DFT results

Task: estimate the r2SCAN+rVV10 result for La4GeTe3 (space group Cmmm).
Answer: DOS at the Fermi level 0.42 per eV per atom

Task: estimate the r2SCAN result for CaBeOsO5 (space group C2/c, monoclinic).
Answer: DOS at the Fermi level 0.22 per eV per atom

Q: What does r2SCAN+U+rVV10 give for Cs2LiMnBr6 (space group P-3m1, trigonal)?
A: The DOS at the Fermi level is 0.26 per eV per atom.

Task: estimate the r2SCAN result for Y7InS5 (space group Cmcm).
Answer: DOS at the Fermi level 0.51 per eV per atom

Q: What does r2SCAN give for LaCoRhAs2 (space group P4/nmm, tetragonal)?
A: The DOS at the Fermi level is 0.47 per eV per atom.

Task: estimate the r2SCAN result for CaMg3In7 (space group Cmcm, orthorhombic).
Answer: DOS at the Fermi level 0.36 per eV per atom

Q: What does r2SCAN give for LaPtGe (space group P-6m2)?
A: The DOS at the Fermi level is 0.74 per eV per atom.

Q: What does r2SCAN give for Mn2RhS4 (space group C2/m, monoclinic)?
A: The DOS at the Fermi level is 0.19 per eV per atom.

Q: What does r2SCAN+rVV10 give for La2YBi3 (space group P-3m1, trigonal)?
A: The DOS at the Fermi level is 0.099 per eV per atom.

Task: estimate the r2SCAN result for SrNiAl3 (space group Pnma, orthorhombic).
Answer: DOS at the Fermi level 0.38 per eV per atom

Task: estimate the r2SCAN result for Ca2CuAl (space group Amm2, orthorhombic).
Answer: DOS at the Fermi level 0.69 per eV per atom

Q: What does r2SCAN+rVV10 give for Y5As4Te (space group Immm)?
A: The DOS at the Fermi level is 0.19 per eV per atom.